crystal & space group & system & method & result \\
\hline
Ir$_3$Pd$_{13}$Sb$_{16}$ & P2/m & - & r²SCAN & net magnetization 0.00 μB/atom \\
Ba$_8$Pd$_8$O$_{23}$ & P$\bar{1}$ & - & r2SCAN+U & shear modulus μ 36 GPa; Young modulus 92 GPa \\
(N2O)(SO2F2)2 & P1 & (10-1) surface & r2SCAN+rVV10 & specific surface energy 0.10 J/m² \\
NaMg$_2$GaTe$_4$ & I$\bar{4}$2m & - & r2SCAN+rVV10 & V/N 33.6 Å^3/atom \\
chalcopyrite cadmium silicon arsenide & I$\bar{4}$2d & H interstitial & the study of a defect (r2SCAN+rVV10, against HSE06's band edges) & energy of formation of the defect with the Fermi energy at the gap centre, in the growth limit that favours it 1.74 eV \\
Zr$_6$C$_5$N (10$\bar{1}$) surface & C2/m & - & r²SCAN & specific surface energy 1.65 J/m² \\
La$_2$TeO$_6$ (lanthanum orthotellurate) & P1 & - & r²SCAN & net magnetization 0.00 μB/atom \\
Ti3VO6 & Cc & neutral O vacancy & r²SCAN & net magnetic moment of the vacancy supercell relative to the pristine supercell 2 μB \\